formula	system	functional	lowest Wiberg bond order from B to the ligand's alcohol O	highest Wiberg bond order from B to the ligand's alcohol O	WBO(B–OH)
[B(C4H4O6)(OH)](aq)	trigonal planar, singlet, ligand bound by 2 alcohol O, protonated at carboxyl O ×2; ligand, in any protonation state: L-tartrate	ωB97M-V/SMD//B3LYP-D4 with no outer waters	0.92	0.93	1.07